First-principles data

When the Zr-Co-Ni compound Zr2Co2Ni (C2/c) is calculated with r2SCAN, the nearest-neighbour Co–Co distance is 2.29 angstrom, the Co–Ni nearest-neighbor distance is 2.42 angstrom and the Zr–Co nearest-neighbor distance is 2.63 angstrom.

We ran r2SCAN+rVV10 on the strontium yttrium sulfide SrY2S4 (Fd-3m) and found that its Y–S nearest-neighbor distance is 2.75 angstrom and its Sr–S nearest-neighbor distance is 2.82 angstrom.

We ran r2SCAN on the Hf-W-Al compound Hf2WAl (P4/mmm) and found that its Hf–W nearest-neighbor distance is 2.86 angstrom and its Hf–Al nearest-neighbor distance is 2.93 angstrom.

When the V-Fe-Co compound VFe2Co (F-43m) is calculated with r2SCAN, the nearest-neighbour Fe–Fe distance is 2.48 angstrom, the V–Co nearest-neighbor distance is 2.48 angstrom and the V–Fe nearest-neighbor distance is 2.48 angstrom.

When the potassium manganese titanium sulfide K2MnTiS4 (Fddd) is calculated with r2SCAN+rVV10, the Ti–S nearest-neighbor distance is 2.27 angstrom, the Mn–S nearest-neighbor distance is 2.35 angstrom and the K–S nearest-neighbor distance is 3.44 angstrom.

When the strontium nickel platinum nitride Sr2NiPtN (P4/mmm) is calculated with r2SCAN, the Ni–N nearest-neighbor distance is 1.77 angstrom, the Sr–N nearest-neighbor distance is 2.66 angstrom and the Sr–Pt nearest-neighbor distance is 3.19 angstrom.

We ran r2SCAN+rVV10 on the lithium barium bismuth sulfide LiBaBiS3 (P2_1/m) and found that its Li–S nearest-neighbor distance is 2.41 angstrom, its Bi–S nearest-neighbor distance is 2.77 angstrom and its Ba–S nearest-neighbor distance is 3.17 angstrom.

We ran r2SCAN on the Sc-Hf-Zr compound ScHf2Zr8 (P-1) and found that its Sc–Hf nearest-neighbor distance is 2.93 angstrom, its Hf–Zr nearest-neighbor distance is 2.99 angstrom and its nearest-neighbour Zr–Zr distance is 3.01 angstrom.

We ran r2SCAN on Y4AsP2Se (P2/m) and found that its Y–P nearest-neighbor distance is 2.80 angstrom, its Y–As nearest-neighbor distance is 2.89 angstrom and its Y–Se nearest-neighbor distance is 2.93 angstrom.

We ran r2SCAN on the Zr-Bi compound Zr2Bi (Cmcm) and found that its Zr–Bi nearest-neighbor distance is 3.05 angstrom.

When the Pd-Cu compound PdCu8 (I4/mmm) is calculated with r2SCAN, the nearest-neighbour Cu–Cu distance is 2.50 angstrom and the Pd–Cu nearest-neighbor distance is 2.59 angstrom.

When the La-Ir-Ga compound LaIr2Ga2 (P4/nmm) is calculated with r2SCAN, the Ir–Ga nearest-neighbor distance is 2.50 angstrom and the La–Ir nearest-neighbor distance is 3.26 angstrom.

When the Ta-V compound TaV5 (P6_3/mmc) is calculated with r2SCAN, the nearest-neighbour V–V distance is 2.43 angstrom and the Ta–V nearest-neighbor distance is 2.87 angstrom.

We ran r2SCAN+rVV10 on Cs2Ag2Br5 (P4/mmm) and found that its Ag–Br nearest-neighbor distance is 2.67 angstrom and its Cs–Br nearest-neighbor distance is 3.60 angstrom.

When the Ce-Cu-Sn compound CeCuSn (P6_3mc) is calculated with r2SCAN, the Cu–Sn nearest-neighbor distance is 2.70 angstrom and the Ce–Cu nearest-neighbor distance is 3.08 angstrom.

When the Hf-Nb-Al compound HfNbAl6 (P4/mmm) is calculated with r2SCAN, the nearest-neighbour Al–Al distance is 2.74 angstrom, the Hf–Al nearest-neighbor distance is 2.74 angstrom and the Nb–Al nearest-neighbor distance is 2.74 angstrom.